* V_O filled by two H in amorphous Ga-Zn-O, Ga:Zn = 1:1, mean across sites: DD-PBE0 + transition-state theory with r2SCAN prefactors (remark: a learned potential made the glass; not checked against measurements) log10 of the per-second rate, lowest barrier, for 2 M–H → M–H + hydroxyl at charge 0 and 100 °C -7.6, log10 of the per-second rate, lowest barrier, for 2 M–H → M–H + hydroxyl at charge 0 and 250 °C -1.7, log10 of the per-second rate, lowest barrier, for 2 M–H → M–H + hydroxyl at charge 0 and 400 °C 1.6
* interstitial molecular H₂ in amorphous InGaZnO₄, mean over sites beside voids: HSE06 + transition-state theory with r2SCAN prefactors (remark: a learned potential made the glass; not checked against measurements) log10 rate constant (s⁻¹) for the lowest-barrier conversion of H₂ into one metal-bound H and a hydroxyl, q = 0, T = 100 °C 6.2, log10 rate constant (s⁻¹) for the lowest-barrier conversion of H₂ into one metal-bound H and a hydroxyl, q = 0, T = 250 °C 7.8, log10 rate constant (s⁻¹) for the lowest-barrier conversion of H₂ into one metal-bound H and a hydroxyl, q = 0, T = 400 °C 8.7
* H interstitial in an amorphous In-Ga mixed oxide (In:Ga = 2:1 by moles of metal), mean across sites: r2SCAN + transition-state theory (remark: a learned potential made the glass; not checked against measurements) common logarithm of the proton jump frequency in s⁻¹ from one O to another over the lowest barrier, charge state +1, at 100 °C 4.8, common logarithm of the proton jump frequency in s⁻¹ from one O to another over the lowest barrier, charge state +1, at 250 °C 7.1, common logarithm of the proton jump frequency in s⁻¹ from one O to another over the lowest barrier, charge state +1, at 400 °C 8.4
* O vacancy in amorphous Ga–Zn–O with a cation ratio Ga:Zn of 1:2, mean across sites: r2SCAN + transition-state theory (remark: a learned potential made the glass; not checked against measurements) log10 of the vacancy jump rate in Hz at 100 °C, lowest-barrier jump, charge state +2 3.4, log10 of the vacancy jump rate in Hz at 250 °C, lowest-barrier jump, charge state +2 6.2, log10 of the vacancy jump rate in Hz at 400 °C, lowest-barrier jump, charge state +2 7.8